Calculated properties

Substitutional Cu in diamond (C) (charge -2, spin 1/2, about Cs symmetry, nucleus: C with 4 C at 1.49 to 1.56 Å, 2.6 Å from the atom with the most spin, mean of 3 alike) was studied in r2SCAN on HSE06 geometries (remark: in a test radical the isotropic part was over 25% off the all-electron value), where its isotropic HFCC for ¹³C equals -14.7 MHz and its axial component b of the carbon-13 hyperfine tensor (A∥ = a + 2b) equals 0.70 MHz.

Mo_Ta in TaSi2(10-12) (Si-terminated, site depth 1.2 Å) was studied in BEEF-vdW on rescaled rev-vdW-DF2 geometries (remark: the same calculation in rev-vdW-DF2 missed its lab check on pure metals), where its E_sub (Mo replacing Ta, solid Mo and Ta as references) equals 0.09 eV and its impurity segregation energy, E(this site) − E(same site type 4.2 Å deep) equals -0.06 eV.